DFT results

rhombohedral ordered InAl0.5Ga0.5O3 in R-3, no. 148, at 15 GPa | rev-vdW-DF2 | hole effective mass (harmonic mean over directions) 1.416 m₀
trigonal ordered Ga$_{0.5}$Al$_{0.5}$N in P3m1, trigonal, +3% biaxial strain in the (0001) plane, other dimensions held | r2SCAN | hole effective mass (harmonic mean over directions) 0.616 m₀
orthorhombic InN$_{6}$Sc$_{5}$ in Cmmm, orthorhombic, +1.5% biaxial strain in the (100) plane | optB88-vdW (remark: doubtful) | hole effective mass (harmonic mean over directions) 0.356 m₀
Sc2PbSnO6 in Pmm2 | PBE (remark: doubtful) | hole effective mass (harmonic mean over directions) 0.792 m₀
spinel CdS$_{4}$Y$_{2}$ in Fd-3m, cubic, +3% biaxial strain in the (001) plane, other dimensions held | GLLB-SC | hole effective mass (harmonic mean over directions) 0.826 m₀
Al3BN4 in P-43m, +3.6% biaxial strain in the (001) plane, other dimensions held | PBEsol | hole effective mass (harmonic mean over directions) 0.767 m₀ | strain energy per atom 35.87 meV per atom | mean in-plane stress (negative in compression) 16.30 GPa
cubic perovskite CsF$_{3}$Mg, -1.5% uniaxial strain along [111] | PBE+D3(BJ) | hole effective mass (harmonic mean over directions) 1.292 m₀ | strain energy per atom 1.540 meV per atom | stress along the uniaxial loading direction (positive for tension) -1.886 GPa
hexagonal ordered W$_{0.5}$Mo$_{0.5}$Se$_{2}$ in P-6m2, hexagonal | rev-vdW-DF2 | hole effective mass (harmonic mean over directions) 0.953 m₀
hexagonal BGaN$_{2}$ in P-62m, hexagonal, at 2 GPa | GLLB-SC (remark: doubtful) | hole effective mass (harmonic mean over directions) 1.586 m₀
tetragonal In$_{4}$N$_{5}$Y in I4/m, tetragonal | r²SCAN+rVV10 | hole effective mass (harmonic mean over directions) 0.580 m₀
HfZrTi2O8 in Cmm2 | r2SCAN | hole effective mass (harmonic mean over directions) 2.350 m₀
monoclinic B$_{3}$N$_{4}$Sc in Cm, monoclinic | PBE (remark: doubtful) | hole effective mass (harmonic mean over directions) 1.702 m₀
tetragonal ordered Sn$_{0.2}$Si$_{0.8}$C in I-4m2, tetragonal, -1.5% biaxial strain in the (100) plane | LDA (remark: doubtful) | hole effective mass (harmonic mean over directions) 0.559 m₀
orthorhombic ordered W$_{0.75}$Mo$_{0.25}$Se$_{2}$ in Pmm2, orthorhombic, at 6 GPa | PBE+D3(BJ) | hole effective mass (harmonic mean over directions) 0.713 m₀
monoclinic Al$_{2}$Mg$_{3}$N$_{4}$ in C2/c, monoclinic, +2.4% uniaxial strain along [100] | r2SCAN (remark: doubtful) | hole effective mass (harmonic mean over directions) 0.833 m₀
tetragonal ordered Sn$_{0.5}$Si$_{0.5}$O$_{2}$ in I4$_{1}$md, tetragonal, +1% uniaxial strain along [001] | PBE+D3(BJ) | hole effective mass (harmonic mean over directions) 1.448 m₀
monoclinic CuGaO$_{8}$W$_{2}$ in P2, monoclinic, +1.5% biaxial strain in the (010) plane | PBE (remark: doubtful) | hole effective mass (harmonic mean over directions) 2.302 m₀
tetragonal HgLa$_{4}$Se$_{8}$Zn in I-4, tetragonal, -2% biaxial strain in the (001) plane | PBE | hole effective mass (harmonic mean over directions) 0.692 m₀ | strain energy per atom 4.954 meV per atom | mean in-plane stress (negative in compression) -1.173 GPa
W2MoS5Se in Cm | MS2 | hole effective mass (harmonic mean over directions) 0.680 m₀
BaCaTi2O6 in Pm | r2SCAN | hole effective mass (harmonic mean over directions) 1.239 m₀
HfZr2TiO8 in I-42m, -1.5% uniaxial strain along [100] | mBJ | hole effective mass (harmonic mean over directions) 1.880 m₀
arsenopyrite (AsFeS), -3% biaxial strain in the (100) plane, other dimensions held | LDA (remark: doubtful) | hole effective mass (harmonic mean over directions) 1.243 m₀ | strain energy per atom 41.17 meV per atom
monoclinic HfO$_{2}$, -1.5% uniaxial strain along [010] | vdW-DF-cx (remark: doubtful) | hole effective mass (harmonic mean over directions) 2.342 m₀
Be2YN2Cl in P-6m2 | MS2 (remark: doubtful) | hole effective mass (harmonic mean over directions) 1.188 m₀